Q: What does r²SCAN give for a Ga atom (bonded to 4 O; 3.35 Å from the defect) at an O vacancy holding one H (charge -1; as H on metal; the missing O was bonded to 1 Ga and 3 Zn; nearest metals Zn at 1.8 Å, Zn at 1.9 Å, Zn at 2.0 Å, Ga at 3.0 Å and In at 3.3 Å) in amorphous InGaZnO₄ (remark: such values missed their lab check; a learned potential made the glass; it may ionize in a larger cell; metals trap two of the electrons, and in HSE06 such forms are almost never as stable as charge +1)?
A: The quadrupole coupling C_Q of ⁷¹Ga is -9.6 MHz and the field-gradient asymmetry η is 0.88.